Calculated properties

DFT (PBEsol) gives HfSeH2 (No. 160) (ε_biax = -0.75% in the (0001) plane) an atomic volume of 11.5 Å3/atom.